Calculated properties

bare anatase-phase TiO2 (101) substrate, F atom (in C4F6; bonded to C, and to Ti of the surface; F-C 1.32 Å, F-surface Ti 2.55 Å) of reacted hexafluorobutadiene (rearranged), surface coverage 0.86 nm⁻²
functional: r²SCAN+rVV10
remark: other products may be lower
Δz above the uppermost heavy atom of the adsorbate-free surface: 1.5 angstrom